DFT-r2SCAN predicts that MnGaAs$_2$ [#122] has an energy of formation of -0.27 eV/atom.